DFT results

| compound | case | theory | remark | change in the vacuum energy level from the adsorbate-free to the adsorbate-covered surface [eV] |
|---|---|---|---|---|
| (101)-oriented α-cristobalite SiO2 with a single-silanol surface concentration of 4.9 × 10¹⁴ cm⁻² | adsorbed product of the step O-SiMe3* + SiCl4 → O-SiCl3* + SiMe3Cl (earlier: SiMe3(NMe2) binds at O-H and loses NMe2 as HNMe2), coverage 0.61 per nm² | r2SCAN on r2SCAN+rVV10 geometries | the product may have lower forms | -0.10 |